DFT results

* Y8Si5C in I-4, #82: WC density of electronic states g(E) within roughly 0.4 eV on either side of the Fermi level 0.423 states/eV per atom
* HgAg2SiSe4 in I-42m, #121: rev-vdW-DF2 average volume per atom 27 Å³ per atom
* Co3Si in Pm-3m, #221: HSE06 density of electronic states g(E) within roughly 0.4 eV on either side of the Fermi level 0.263 states/eV per atom, spin polarization near the Fermi level -3.42 %, ω_max(Γ) of the simulation cell 354.3 cm-1, largest local magnetic moment (spin contribution) 1.790 μB
* ScCa2Se3 in Immm, #71: HSE06 calculated band gap E_g 0.0 eV
* SnSi2 in I41/amd: PET-MAD-S 1.6 (machine-learned potential) average volume per atom 25 Å³ per atom
* K4Se3S in P3m1: LDA electron effective mass m* 0.44 m0
* AgYTe2 in P2/m, #10: PBEsol (remark: without LO-TO splitting) top zone-centre optical mode 181 cm-1
* Th2N2Se in P-3m1, +2% uniaxial strain along [1-100], other dimensions held: r2SCAN nearest-neighbor distance averaged over all atoms 2.520 Å, shortest Th nearest-neighbour distance 2.357 Å, longest center-to-vertex distance in the Th coordination polyhedron 2.433 Å